First-principles data

r2SCAN-L run on VNbI6 (P-31m), neutral niobium on the iodine site (Nb_I), 24-atom cell finished: cell spin magnetic moment = 6 μ_B, largest local spin magnetic moment μ_spin = 2.470 μ_B
HSE06 hybrid DFT run on FeCu2GeSe4 (Fmm2), aluminum replacing germanium (Al_Ge), 1 in 4 finished: cell spin magnetic moment = 0.016 μ_B, largest local spin magnetic moment μ_spin = 3.427 μ_B
DFT (PBEsol) run on Zn3NaKO4 (Cm), neutral sodium on the zinc site (Na_Zn) (site 2 of 3), 27-atom cell (remark: doubtful: the moment doesn't fit the electron count, so bands are partly filled on this k-mesh) finished: cell spin magnetic moment = 0.868 μ_B, largest local spin magnetic moment μ_spin = 0.202 μ_B
r2SCAN meta-GGA run on tavorite FeSO4F (C2/c), chlorine replacing oxygen (Cl_O) (site 1 of 2), 1 in 16 (remark: not the ground state) finished: cell spin magnetic moment = 19 μ_B, largest local spin magnetic moment μ_spin = 4.018 μ_B